First-principles data

When V_O near the interface of orthorhombic HfO2 with its (100) face on amorphous Al2O3 (3-coordinated site (all Al) in amorphous Al2O3, 1.3 Å away from interface 1) is calculated with hybrid DFT (HSE06) (remark: one site in one model; this method missed its lab check), the A_iso(27Al) of the atom with the highest spin population, q = +1 is 882.8 MHz.